- YScSe<sub>2</sub> (space group R-3m): PET-MAD-S 1.6 (machine-learned potential) modulus of rigidity (Hill average) 37.43 GPa, isotropic Young's modulus in the Voigt–Reuss–Hill (VRH) scheme 96.92 GPa, stiffness matrix element C11 125.1 GPa, stiffness matrix element C12 43.86 GPa, stiffness matrix element C13 65.73 GPa, stiffness matrix element C33 108.0 GPa
- Pd<sub>5</sub>AgSi (space group P4/mmm): PET-OMat-S (machine-learned potential) modulus of rigidity (Hill average) 44.02 GPa, isotropic Young's modulus in the Voigt–Reuss–Hill (VRH) scheme 119.6 GPa, stiffness matrix element C11 186.8 GPa, stiffness matrix element C12 123.0 GPa, stiffness matrix element C13 115.8 GPa, stiffness matrix element C33 187.6 GPa
- LaYGa<sub>2</sub>Zn<sub>2</sub> (space group P-3m1): PET-OMat-S (machine-learned potential) modulus of rigidity (Hill average) 46.83 GPa, isotropic Young's modulus in the Voigt–Reuss–Hill (VRH) scheme 113.8 GPa, stiffness matrix element C11 146.1 GPa, stiffness matrix element C12 33.26 GPa, stiffness matrix element C13 40.10 GPa, stiffness matrix element C33 91.79 GPa
- ordered In<sub>0.25</sub>Ga<sub>0.5</sub>Al<sub>0.25</sub>Sb<sub>0.25</sub>As<sub>0.75</sub> (space group Amm2): DFT-PBEsol modulus of rigidity (Hill average) 32.11 GPa, isotropic Young's modulus in the Voigt–Reuss–Hill (VRH) scheme 81.69 GPa, highest zone-center phonon frequency of the computed cell 320.4 cm^-1, ΔE<sub>mix</sub> vs. Amm2 InGa<sub>2</sub>AlSb<sub>4</sub> and Amm2 InGa<sub>2</sub>AlAs<sub>4</sub> 38.99 meV/atom, polycrystalline Poisson's ratio ν (Hill average) 0.272, hardness (Vickers, empirical estimate) 4.849 GPa